According to DFT-PBEsol, iron-site gold (AuFe) in L12 GaFe₃ (1-in-24 replacement) has a substitution energy of 0.60 eV. According to optPBE-vdW, Zn substituting for Mg in Mg2MoPd9 (P4/mmm) (1 in 8) (remark: doubtful: it includes the strain energy of another functional's geometry) has a substitution energy of 0.74 eV. According to DFT-PBEsol, cobalt-site titanium (TiCo) in cobalt silicide (Co₃Si) (#194) (1-in-18 replacement) has a substitution energy of -0.83 eV. At the r2SCAN+D3(BJ) level, selenium-site silicon (SiSe) (site 3 of 4) in 6R-TaSe₂ (1-in-16 replacement) shows a substitution energy of 2.82 eV.